crystal & space group & functional & remark & formation energy [eV/atom] \\
\hline
Mg₄Cu₃O₇ & No. 166 & r2SCAN & - & -1.9 \\
Cs₆OBr₄ & No. 167 & AM05 & doubtful: it includes the strain energy of another functional's geometry & -1.9 \\